Crystal  Case  Theory  Result
gas-phase ligand metathesis Ta(N(CH3)2)5 + BH3 → TaH(N(CH3)2)4 + BH2N(CH3)2  -  ωB97M-V//ωB97X-D3(BJ)  ratio of the Eckart tunneling-corrected to the uncorrected rate constant for the highest TS at 100 °C 1; ratio of the Eckart tunneling-corrected to the uncorrected rate constant for the highest TS at 200 °C 1; ratio of the Eckart tunneling-corrected to the uncorrected rate constant for the highest TS at 300 °C 1; ratio of the Eckart tunneling-corrected to the uncorrected rate constant for the highest TS at 400 °C 1
gas-phase proton-transfer reaction YCl3 + HCOOH → Y(HCOO)Cl2 + HCl  -  ωB97M-V//ωB97X-D3(BJ)  ratio of the Eckart tunneling-corrected to the uncorrected rate constant for the highest TS at 100 °C 1; ratio of the Eckart tunneling-corrected to the uncorrected rate constant for the highest TS at 200 °C 1; ratio of the Eckart tunneling-corrected to the uncorrected rate constant for the highest TS at 300 °C 1; ratio of the Eckart tunneling-corrected to the uncorrected rate constant for the highest TS at 400 °C 1
metathesis reaction SnH2(CH3)2 + SiH4 → SnH3(CH3) + SiH3CH3 in the gas phase  -  ωB97M-V//ωB97X-D3(BJ)  ratio of the Eckart tunneling-corrected to the uncorrected rate constant for the highest TS at 100 °C 1.2; ratio of the Eckart tunneling-corrected to the uncorrected rate constant for the highest TS at 200 °C 1.1; ratio of the Eckart tunneling-corrected to the uncorrected rate constant for the highest TS at 300 °C 1.1; ratio of the Eckart tunneling-corrected to the uncorrected rate constant for the highest TS at 400 °C 1
gas-phase reaction of MoI4 with CH4 giving the oxidative-addition product MoH(CH3)I4  -  ωB97M-V//ωB97X-D3(BJ)  quantum tunnelling correction factor at 100 °C from the Eckart model for the singlet pathway's highest transition state 1.1; quantum tunnelling correction factor at 200 °C from the Eckart model for the singlet pathway's highest transition state 1; quantum tunnelling correction factor at 300 °C from the Eckart model for the singlet pathway's highest transition state 1; quantum tunnelling correction factor at 400 °C from the Eckart model for the singlet pathway's highest transition state 1
gas-phase proton-transfer reaction GeCl(OH)3 + H2O → Ge(OH)4 + HCl  -  ωB97M-V//ωB97X-D3(BJ)  ratio of the Eckart tunneling-corrected to the uncorrected rate constant for the highest TS at 100 °C 1; ratio of the Eckart tunneling-corrected to the uncorrected rate constant for the highest TS at 200 °C 1; ratio of the Eckart tunneling-corrected to the uncorrected rate constant for the highest TS at 300 °C 1; ratio of the Eckart tunneling-corrected to the uncorrected rate constant for the highest TS at 400 °C 1
gas-phase reaction Ru(C2H5)Cp(CO) + Si(NH2)(OSiH3)3 → RuH(NHSi(OSiH3)3)(C2H5)Cp(CO)  second reactant: a molecular model of an amino group on oxide; surface modeled: silicon oxynitride  ωB97M-V//ωB97X-D3(BJ)  ratio of the Eckart tunneling-corrected to the uncorrected rate constant for the highest TS at 100 °C 1.8; ratio of the Eckart tunneling-corrected to the uncorrected rate constant for the highest TS at 200 °C 1.4; ratio of the Eckart tunneling-corrected to the uncorrected rate constant for the highest TS at 300 °C 1.3; ratio of the Eckart tunneling-corrected to the uncorrected rate constant for the highest TS at 400 °C 1.2
the gas-phase protolysis Pt(CH2CHCH2)2 + HBr → Pt(CH2CHCH2)Br + CH3CHCH2  -  ωB97M-V//ωB97X-D3(BJ)  ratio of the Eckart tunneling-corrected to the uncorrected rate constant for the highest TS at 100 °C 2.3; ratio of the Eckart tunneling-corrected to the uncorrected rate constant for the highest TS at 200 °C 1.6; ratio of the Eckart tunneling-corrected to the uncorrected rate constant for the highest TS at 300 °C 1.4; ratio of the Eckart tunneling-corrected to the uncorrected rate constant for the highest TS at 400 °C 1.3
the gas-phase ligand exchange RhCl(PF3)2 + SiH2I2 → RhI(PF3)2 + SiH2ClI  -  ωB97M-V//ωB97X-D3(BJ)  ratio of the Eckart tunneling-corrected to the uncorrected rate constant for the highest TS at 100 °C 1; ratio of the Eckart tunneling-corrected to the uncorrected rate constant for the highest TS at 200 °C 1; ratio of the Eckart tunneling-corrected to the uncorrected rate constant for the highest TS at 300 °C 1; ratio of the Eckart tunneling-corrected to the uncorrected rate constant for the highest TS at 400 °C 1